Calculated properties

| compound | symmetry | case | theory | result |
|---|---|---|---|---|
| Mn2Al5Cd7 | C2 | - | r2SCAN | density 6.391 g/cm³; mean distance to the nearest neighbour 2.737 Å; lattice constant a 7.309 Å; lattice constant b 8.526 Å; lattice constant c 8.607 Å; β of the conventional cell 91.58 ° |
| Ta2WV3C6 | C2/m | neutral tantalum antisite on the vanadium site (site 2 of 2), supercell size: 24 atoms | r2SCAN | density of states within about 0.4 eV of the Fermi level 0.402 states/eV per atom |